Compound  Case  Theory  Pull-back force on F at 6.76 fs [eV/Å]  Pull-back force on F at 14.83 fs [eV/Å]  Pull-back force on F at 23.83 fs [eV/Å]  Pull-back force on F at 35.83 fs [eV/Å]  Pull-back force on F at 49.33 fs [eV/Å]
HF-modified Si(100) (0.8 HF nm⁻² added to the bare p(2×2) buckled-dimer surface)  recoil ejection of F from the surface, outward normal impulse on an outermost fluorine atom bound to 1 surface silicon atom, recoil energy 6.822 eV, one trajectory in a 1.18 nm² simulation cell at 0 K  r2SCAN molecular dynamics  3.84  3.00  2.15  1.08  0.51